beta-silicon nitride, Tiᵢ defect, charge +1, spin 3/2, about S6 symmetry, nucleus: Si with 4 N at 1.73 to 1.74 Å, 5.75 Å from the atom with the most spin, mean of 6 alike by PBEsol on HSE06 geometries (remark: the isotropic part lacks core polarization) → isotropic ²⁹Si hyperfine coupling a -0.63 MHz, axial ²⁹Si hyperfine coupling b (A∥ = a + 2b) -0.11 MHz
c-silicon, Tl(Si) defect, charge 0, spin 1/2, about C3v symmetry, nucleus: Si with 4 Si at 2.35 to 2.36 Å, 5.82 Å from the atom with the most spin, mean of 3 alike by DD-PBE0 on HSE06 geometries (remark: probably depends on the cell's size; the isotropic part lacks core polarization) → isotropic ²⁹Si hyperfine coupling a -2.28 MHz, axial ²⁹Si hyperfine coupling b (A∥ = a + 2b) -1.63 MHz
quartz (silica) (P3₂21, No. 154), Cr(Si) defect, charge +1, spin 1/2, about C2 symmetry, nucleus: Si with 4 O at 1.59 to 1.67 Å, 3.17 Å from the atom with the most spin, mean of 2 alike by HSE06 (remark: the isotropic part lacks core polarization) → isotropic ²⁹Si hyperfine coupling a -4.05 MHz, axial ²⁹Si hyperfine coupling b (A∥ = a + 2b) -0.77 MHz
4H-SiC (P63mc), N on C's site next to P on C's site, 4H polytype, charge +1, spin 1/2, on the hexagonal site of C and the hexagonal site of C, about C1 symmetry, nucleus: Si with 2 C at 1.85 Å, 1 N at 1.88 Å and 1 P at 2.20 Å, with the most spin by r2SCAN on HSE06 geometries (remark: sensitive to the k-mesh; the isotropic part lacks core polarization) → isotropic ²⁹Si hyperfine coupling a -98.9 MHz, axial ²⁹Si hyperfine coupling b (A∥ = a + 2b) -25.0 MHz
sinoite (disilicon dinitride oxide), P(Si) defect, charge -2, spin 1/2, about C1 symmetry, nucleus: Si with 1 O at 1.62 Å and 3 N at 1.71 to 1.72 Å, 2.73 Å from the atom with the most spin by HSE06 (remark: this charge is never the stable one; the isotropic part lacks core polarization) → isotropic ²⁹Si hyperfine coupling a -23.5 MHz, axial ²⁹Si hyperfine coupling b (A∥ = a + 2b) -1.74 MHz